First-principles data

1. InGa4Al [C2/m]: DFT (r2SCAN) D(E<sub>F</sub>) 0.36 per eV per atom
2. Ni<sub>3</sub>IrB<sub>2</sub> [C2/m]: DFT (r2SCAN) Ni 3d PDOS at E<sub>F</sub> (states/eV/Ni atom) 0.49, Ir 5d PDOS at E<sub>F</sub> (states/eV/Ir atom) 0.46, B 2p PDOS at E<sub>F</sub> (states/eV/B atom) 0.096
3. chalcopyrite CdSiSb<sub>2</sub>: r2SCAN+rVV10 K<sub>0</sub> 54 GPa
4. Na<sub>3</sub>Pm<sub>2</sub>BiTe<sub>6</sub> [C2/m]: r2SCAN+rVV10 shifted to the HSE06 gap (remark: 4f levels left out) theoretical onset energy in excess of the band gap E<sub>g</sub> 0.35 eV, direct absorption edge (α = 10 μm⁻¹) 2.80 eV, direct-transition absorption coefficient α(589 nm) 0.00 per μm, ideal PCE at 0.5 μm absorber thickness (direct transitions only) 7.4 %